With DFT-PBEsol, we obtain for the (100) surface of BaGeO3 (P212121) (6.8 Å film) an EA of 1.90 eV.

Calculations on the (010) surface of CuCd2GaS4 (Cm) (3.9 Å film) with DFT-PBEsol yield an ionization potential of 5.36 eV.

Calculations on Y3Ru2Ge4 (C2/m) with DFT-PBEsol yield an incompressibility of 112 GPa.

With DFT-r2SCAN, we obtain for the (110) face of Nb5W3 (P4/mmm) (6.8 Å film) a density of electronic states g(E) within roughly 0.2 eV on either side of the Fermi level of 1.023 states/eV per atom.

Calculations on a neutral Bi vacancy (site 3 of 3) in La2RhBi4 (P-4m2) (28-atom cell) with DFT-HSE06 yield a density of electronic states g(E) within roughly 0.4 eV on either side of the Fermi level of 0.527 states/eV per atom.

Calculations on a neutral F interstitial in orthorhombic KNbO3 (30-atom cell) with DFT-HSE06 yield a theoretical maximum bandgap in the neighbourhood of the Fermi energy of 3.521 eV, a theoretical occupied-unoccupied gap of 3.521 eV, a total magnetic moment per cell of 1 Bohr magnetons and a highest spin magnetic moment among all atomic sites of 0.523 Bohr magnetons.

With HISS, we obtain for SrFeB (P4/nmm) a density of electronic states g(E) within roughly 0.4 eV on either side of the Fermi level of 0.420 states/eV per atom, a spin polarization near the Fermi level of 9.36 % and a highest spin magnetic moment among all atomic sites of 1.808 Bohr magnetons.

Calculations on Ir2AgPt3Ni2Al8 (Amm2) with SCAN+rVV10 (remark: doubtful: it includes the strain energy of another functional's geometry) yield an E_f of -0.92 eV atom⁻¹.

With TM, we obtain for a substitutional Hg impurity at the Cd site in BaPt2Cd4 (P4_2/mnm) (1 in 16) a density of electronic states g(E) within roughly 0.4 eV on either side of the Fermi level of 0.376 states/eV per atom.

With HSE06+D3(BJ), we obtain for SbP (P-1) a density of electronic states g(E) within roughly 0.4 eV on either side of the Fermi level of 0.160 states/eV per atom.

With v2-sregTM, we obtain for the (10-10) surface of hexagonal ZrO (P-62m) (16.7 Å film) a density of electronic states g(E) within roughly 0.2 eV on either side of the Fermi level of 0.365 states/eV per atom.

With DFT-r2SCAN, we obtain for the (11-20) surface of Ti2Mo3 (R-3m) (13.2 Å film) a specific surface energy of 2.52 J m-2.